DFT results

Formula	Symmetry	Method	Lowest optical phonon at the zone centre (negative if imaginary) [cm⁻¹]	Mean electronic relative permittivity	Long-wavelength refractive index (mean over directions)	Birefringence (extraordinary less ordinary index)
InAlB2N4	I-42m	GGA-PBEsol	248.2	5.908	2.431	0.072